First-principles data

V_OH defect (one H inside an O vacancy) in a-In-W-Zn-O with In:W:Zn = 3:1:2, q = 0, d(H–In) = 1.85 Å, 2.07 Å, d_min(H···O) = 2.55 Å | DFT-r2SCAN (remark: a learned potential made the glass) | Bader charge on H -0.45 e
single H atom inserted into amorphous W₂C, most stable site in one supercell, with W atoms at 1.88, 1.93 and 2.00 Å | DFT-r2SCAN (remark: a learned potential made the glass) | H Bader charge -0.42 e | est. partial vol. of H 1.4 Å3 | maximum host-atom displacement (W atom) 0.07 angstrom